r2SCAN+rVV10 gives the reaction O-GeH3* + NH3 → O-GeH2(NH2)* + H2 (co-reactant's ligand exchange; following O-H* + Ge2H6 → O-GeH3* + GeH4; the grafted Ge is bonded to one O of the surface; GeH3 = germyl) on α-cristobalite SiO<sub>2</sub>(101) slab with 4.9 single Si–OH groups per square nanometer of surface (1.63 nm² supercell) (remark: charges from the smooth valence density) a Bader atomic charge on the reacting O centre at the saddle point of -1.50 e, a Bader atomic charge on the reacting Ge centre at the saddle point of 1.78 e and a Bader atomic charge on the reacting N centre at the saddle point of -1.39 e.
r2SCAN+rVV10 predicts that the reaction O-H* + Zr(NEt2)4 → O-Zr(NEt2)3* + HNEt2 (first ligand exchange) on monoclinic ZrO<sub>2</sub>(-111) hydroxylated to 4.5 bridging OH/nm² (1.33 nm² supercell) (remark: charges from the smooth valence density) has a Bader atomic charge on the reacting O centre at the saddle point of -1.33 e, a Bader atomic charge on the reacting H centre at the saddle point of 0.57 e, a Bader atomic charge on the reacting Zr centre at the saddle point of 2.43 e and a Bader atomic charge on the reacting N centre at the saddle point of -1.26 e.